DFT results

With DFT (r2SCAN), we obtain for cubic Ba-Fe-Ga compound BaFeGa3 (Pm-3m) a rigidity modulus of 44.4 GPa, an elastic modulus of 108 GPa, a Poisson's coefficient ν of 0.21, a ρ of 6.29 g cm⁻³, a B of 62.3 GPa and a universal anisotropy of 1.4.